Computed values

We ran r2SCAN on V2CP [P6_3/mmc, #194] (keeping the Nb2CP lattice) and found that its average nearest-neighbor distance ⟨d_NN⟩ is 2.301 angstrom and its average distance from the V site to its 3 nearest neighbors is 2.193 angstrom.

We ran PBE+D3(BJ) on ZrSSe [P3m1, #156] (keeping the SnSSe lattice) and found that its average nearest-neighbor distance ⟨d_NN⟩ is 2.631 angstrom and its average distance from the Zr site to its 6 nearest neighbors is 2.631 angstrom.

We ran PBE on MnFe4Co2Ni3 [P4mm, #99] (keeping the MnFe4Pd2Ni3 lattice) and found that its average nearest-neighbor distance ⟨d_NN⟩ is 2.579 angstrom and its average distance from the Co site to its 12 nearest neighbors is 2.593 angstrom.

We ran r2SCAN on tetragonal BaTiO3 (+1% equibiaxial strain in (100), other strain components zero) and found that its average nearest-neighbor distance ⟨d_NN⟩ is 2.087 angstrom, its minimum first-shell distance around O is 1.811 angstrom and its longest center-to-vertex distance in the O coordination polyhedron is 2.014 angstrom.

We ran PBE on a 2D form of ZrSnS4 and found that its average nearest-neighbor distance ⟨d_NN⟩ is 2.571 angstrom, its separation of the outermost nuclei along the surface normal is 2.932 angstrom, its a is 3.678 angstrom, its b-axis lattice constant is 6.476 angstrom and its average distance from the S site to its 3 nearest neighbors is 2.594 angstrom.

When B2 CoFe (-3% axial strain along [110] at fixed cross-section) is calculated with PBE, the average nearest-neighbor distance ⟨d_NN⟩ is 2.412 angstrom, the minimum first-shell distance around Fe is 2.412 angstrom and the longest center-to-vertex distance in the Fe coordination polyhedron is 2.461 angstrom.

We ran PBEsol on SnSiO4 [P2_1, #4] (+3% equibiaxial strain in (001), other strain components zero) and found that its average nearest-neighbor distance ⟨d_NN⟩ is 1.678 angstrom, its minimum first-shell distance around Si is 1.616 angstrom and its longest center-to-vertex distance in the Si coordination polyhedron is 1.640 angstrom.

We ran PBEsol on Ag5Cl4Br [C2/m, #12] (+3% equibiaxial strain in (001), other strain components zero) and found that its average nearest-neighbor distance ⟨d_NN⟩ is 2.716 angstrom, its minimum first-shell distance around Br is 2.801 angstrom and its longest center-to-vertex distance in the Br coordination polyhedron is 2.882 angstrom.

When GeSiO4 [P-42_1m, #113] (+2.4% equibiaxial strain in (100), other strain components zero) is calculated with PBEsol, the average nearest-neighbor distance ⟨d_NN⟩ is 1.828 angstrom, the minimum first-shell distance around Si is 1.810 angstrom and the longest center-to-vertex distance in the Si coordination polyhedron is 1.876 angstrom.

We ran PBEsol on BaSrTi2O6 [Fm-3m] (-3% biaxial strain in the (111) plane, other dimensions held) and found that its average nearest-neighbor distance ⟨d_NN⟩ is 2.086 angstrom, its minimum first-shell distance around Ti is 1.932 angstrom and its longest center-to-vertex distance in the Ti coordination polyhedron is 1.932 angstrom.

We ran PBEsol on ZnCdGa4O8 [F-43m, #216] (-4.5% equibiaxial strain in (001), other strain components zero) and found that its average nearest-neighbor distance ⟨d_NN⟩ is 1.940 angstrom, its minimum first-shell distance around Zn is 1.941 angstrom and its longest center-to-vertex distance in the Zn coordination polyhedron is 1.941 angstrom.

When Zr2SeTe3 [P3m1] (+4.5% shear strain between [11-20] and [0001]) is calculated with PBE+D3(BJ), the average nearest-neighbor distance ⟨d_NN⟩ is 2.811 angstrom, the minimum first-shell distance around Zr is 2.677 angstrom and the longest center-to-vertex distance in the Zr coordination polyhedron is 2.914 angstrom.

When paraelectric SnPS3 (+1.5% equibiaxial strain in (001), other strain components zero) is calculated with PBE, the average nearest-neighbor distance ⟨d_NN⟩ is 2.185 angstrom, the minimum first-shell distance around S is 2.032 angstrom and the longest center-to-vertex distance in the S coordination polyhedron is 2.054 angstrom.

When ZrW2MoN4 [P2/m, #10] (+1.6% axial strain along [100] at fixed cross-section) is calculated with PBEsol, the average nearest-neighbor distance ⟨d_NN⟩ is 2.181 angstrom, the minimum first-shell distance around Zr is 2.266 angstrom and the longest center-to-vertex distance in the Zr coordination polyhedron is 2.267 angstrom.

We ran PBEsol on thiospinel CuV2S4 (-3% equibiaxial strain in (110), other strain components zero) (remark: doubtful) and found that its average nearest-neighbor distance ⟨d_NN⟩ is 2.193 angstrom, its minimum first-shell distance around S is 2.137 angstrom and its longest center-to-vertex distance in the S coordination polyhedron is 2.339 angstrom.

When Bi3SbTe6 [Cm, #8] (+2% equibiaxial strain in (100), other strain components zero) is calculated with PBE+D3(BJ), the average nearest-neighbor distance ⟨d_NN⟩ is 3.094 angstrom, the minimum first-shell distance around Bi is 3.079 angstrom and the longest center-to-vertex distance in the Bi coordination polyhedron is 3.273 angstrom.

When Na6GeWO8 [P2, #3] (keeping the Na6SnWO8 lattice) is calculated with PBEsol, the average nearest-neighbor distance ⟨d_NN⟩ is 2.021 angstrom and the average distance from the Ge site to its 6 nearest neighbors is 2.089 angstrom.

We ran r2SCAN on Pd4Se3S5 [R3, #146] (+3% equibiaxial strain in (10-10), other strain components zero) and found that its average nearest-neighbor distance ⟨d_NN⟩ is 2.298 angstrom, its minimum first-shell distance around S is 2.030 angstrom and its longest center-to-vertex distance in the S coordination polyhedron is 2.622 angstrom.

When MnRu3 [Cmmm] (on the lattice of MnFe3) is calculated with PBE, the average nearest-neighbor distance ⟨d_NN⟩ is 2.386 angstrom and the average distance from the Ru site to its 8 nearest neighbors is 2.460 angstrom.

We ran PBEsol on a sheet of SnSO4 (+0.5% biaxial strain in its plane) and found that its average nearest-neighbor distance ⟨d_NN⟩ is 1.603 angstrom, its separation of the outermost nuclei along the surface normal is 4.800 angstrom, its minimum first-shell distance around Sn is 2.177 angstrom and its longest center-to-vertex distance in the Sn coordination polyhedron is 2.185 angstrom.

When Cs2PbSnBr6 [P4/mmm] (+3.6% uniaxial strain along [100], other dimensions held) is calculated with PBE, the average nearest-neighbor distance ⟨d_NN⟩ is 3.227 angstrom, the minimum first-shell distance around Sn is 2.937 angstrom and the longest center-to-vertex distance in the Sn coordination polyhedron is 3.086 angstrom.

We ran PBEsol on ScInTiSiO7 [P1, #1] (keeping the ScInGeSiO7 lattice) and found that its average nearest-neighbor distance ⟨d_NN⟩ is 1.773 angstrom and its average distance from the Ti site to its 4 nearest neighbors is 1.812 angstrom.

We ran PBE+D3(BJ) on SnGa4Te7 [P-3m1] (on the lattice of GeGa4Te7) and found that its average nearest-neighbor distance ⟨d_NN⟩ is 2.825 angstrom and its average distance from the Sn site to its 6 nearest neighbors is 3.024 angstrom.

When NbMo2 [Fmmm, #69] (keeping the WMo2 lattice) is calculated with PBEsol, the average nearest-neighbor distance ⟨d_NN⟩ is 2.681 angstrom and the average distance from the Nb site to its 8 nearest neighbors is 2.734 angstrom.